Computed values

Y3Se2 (Pnma, orthorhombic) | r²SCAN | magnetization M: 0.00 μB per atom
TlTaO3 (C2/m, monoclinic) | r²SCAN | average electron effective mass: 0.91 mₑ
Ti2Zn2In (Cmmm, orthorhombic), (111)-oriented surface | r²SCAN | γ_surf: 1.40 J/m²
MgNi (Pm-3m, cubic) | r²SCAN | highest magnetic moment on any atom: 0.26 μB | magnetization: 0.08 T | absolute value of the spin polarization at EF: 42 % | min(E_non-FM) − EFM: 5 meV per magnetic atom
Ca7CoZr12O32 (Cm, monoclinic) | HSE | calculated Eg (with SOC): 4.93 eV
Gd3RuO7 (Cmcm, orthorhombic), (110)-oriented surface | r2SCAN+rVV10 (remark: may be polar) | γ_surf: 1.41 J/m²
triclinic CaGe2O5 | r2SCAN+rVV10 | shear modulus μ: 71 GPa | Young's modulus: 182 GPa
In2Se2S (R3m) | r²SCAN | mean atomic volume: 27.3 Å3/atom
Ta3AlC (Cmcm), (130) surface | GGA-PBEsol | work function: 4.56 eV
InSiTe3 (P-31m, trigonal) | vdW-DF-cx | mass density: 5.75 g/cm3 | energy relative to the most stable decomposition products: -51 meV atom⁻¹
Co3Ge5Si (C2/m, monoclinic) | r²SCAN | shear modulus μ: 57 GPa | Young's modulus: 148 GPa
Ag8Ga7RhO16 (R-3m, rhombohedral) | HSE | enthalpy of formation: -1.21 eV/atom
Ca4GaSn3 (Pmm2) | GGA-PBEsol | shear modulus μ: 27 GPa | Young's modulus: 66 GPa
Gd7Ni8SbO16 (P-1, triclinic) | r²SCAN (remark: the magnetic order is undecided) | magnetization M: 1.28 μB per atom
Hf6CN5 (C2/m) | the RPA on the rivals' mixture (on r2SCAN's orbitals) | E_RPA(compound) − E_RPA(competing phases): 7 meV atom⁻¹
TaVW (P4/nmm), (111) surface | r²SCAN | γ_surf: 2.96 J/m²